beta-gallium(III) oxide [C2/m, No. 12], Br incorporated on the O sublattice, charge +2, spin 1/2, on the O site with 3 Ga at a mean 1.91 Å, about C1 symmetry, nucleus: Ga with 4 O at 1.80 to 1.93 Å, 1.93 Å from the atom with the most spin / HSE (remark: this charge is never the stable one; the isotropic part lacks core polarization) / principal ⁶⁹Ga hyperfine value (smallest in size): -48.2 MHz / principal ⁶⁹Ga hyperfine value (middle in size): -49.6 MHz / principal ⁶⁹Ga hyperfine value (largest in size): -53.6 MHz
α-gallium(III) nitride, Mn-F pair (Mn$_\text{Ga}$–F$_\text{i}$), charge +2, spin 1/2, about Cs symmetry, nucleus: Ga with 4 N at 1.93 to 2.00 Å, 3.21 Å from the atom with the most spin, mean of 2 alike / HSE (remark: may be spin-contaminated; the isotropic part lacks core polarization) / principal ⁶⁹Ga hyperfine value (smallest in size): 34.0 MHz / principal ⁶⁹Ga hyperfine value (middle in size): 34.6 MHz / principal ⁶⁹Ga hyperfine value (largest in size): 39.6 MHz
zinc-blende gallium(III) arsenide [F$\bar{4}$3m, No. 216], N-Si pair (N$_\text{As}$–Si$_\text{Ga}$), charge 0, spin 1/2, about Cs symmetry, nucleus: Ga with 1 N at 2.16 Å and 3 As at 2.50 to 2.51 Å, 3.34 Å from the atom with the most spin, mean of 2 alike / HSE (remark: this charge is never the stable one; probably depends on the cell's size; the isotropic part lacks core polarization) / principal ⁶⁹Ga hyperfine value (smallest in size): 574 MHz / principal ⁶⁹Ga hyperfine value (middle in size): 575 MHz / principal ⁶⁹Ga hyperfine value (largest in size): 596 MHz